Calculated properties

Formula & System & Method & Remark & Bader charge of Ru (ground state) [e] & Bader charge of Ru (with the core hole, counting its charge) [e] \\
\hline
Ru(0001), with a full layer of H in fcc hollows & surface Ru atom (bonded to 3 H and 9 Ru, and to Br of the adsorbate; 0.1 Å above the adsorbate-free surface's top heavy atom) beside reacted Br2 (split into 2 × Br (on Ru)), coverage 0.99 per nm² & r²SCAN on r²SCAN+rVV10 geometries & other products may be lower & 0.27 & -0.05 \\